{"compound": "a-SiO2 with 4.1 surface OH sites per nm²", "system": "band of the symmetric Si-Cl stretch of Cl bonded to Si (mixed with the skeletal bend at Si bonded to C, two Cl and O; one mode per cell) at the reacting site before the step O-H* + O-Si(nPr)Cl2* → (O)2Si(nPr)Cl* + HCl (earlier: Si(nPr)Cl3 binds at O-H and loses Cl as HCl), cell area 1.5 nm²", "method": "PBEsol", "remark": "not checked against measurements; one small patch, and a learned potential made the glass; less sure, as it couples to atoms that were held", "infrared intensity (per cell, field normal to the surface) [km/mol]": 30}
{"compound": "otherwise H-covered Si(110)", "system": "band of the antisymmetric B-H stretch of BH2 bonded to two Ge (one mode per cell) at the reacting site after the step B2H6(g) → BH3* + BH3(g) (at two bonded surface atoms (bare Ge and bare Ge)), 1.3 nm² cell", "method": "PBEsol", "remark": "not checked against measurements; the product may have lower forms; rough, from few k-points", "infrared intensity (per cell, summed over both in-plane directions) [km/mol]": 36}
{"compound": "a-InGaZnO4 with 6.9 surface OH sites per nm²", "system": "band of the skeletal bend at Al bonded to two Cl and two O (mixed with the In-O stretch of OH bonded to Al and In; one mode per cell) at the reacting site before the step O-H* + O-AlCl2* → (O)2AlCl* + HCl (earlier: AlCl3 monomer binds at O-H and loses Cl as HCl), cell area 1.2 nm²", "method": "r2SCAN+rVV10", "remark": "not checked against measurements; one small patch, and a learned potential made the glass; other bonds also changed, which the equation doesn't show; less sure, as it couples to atoms that were held", "infrared intensity (per cell, field normal to the surface) [km/mol]": 40}
{"compound": "hydroxylated monoclinic HfO2(-111) with terminal and bridging OH densities of 2.3 and 2.3 nm⁻² respectively", "system": "band of the scissor of CH2 bonded to C and Si (one mode per cell) at the reacting site after the step O-H* + Si(nPr)Cl3 → O-Si(nPr)Cl2* + HCl, cell area 1.3 nm²", "method": "rev-vdW-DF2", "remark": "not checked against measurements; the product may have lower forms", "infrared intensity (per cell, field normal to the surface) [km/mol]": 1.3}